1. AuGa3La2Pt4 (space group P-4m2, no. 115): DFT (r2SCAN) CIE L* 75, color coordinate a* 3, CIELAB b* 7, chroma in the CIE L*a*b* colour space 7
2. Bi2CaPd (space group P4/nmm, no. 129): r²SCAN+rVV10 CIE L* 85, color coordinate a* -3, CIELAB b* 24, chroma in the CIE L*a*b* colour space 24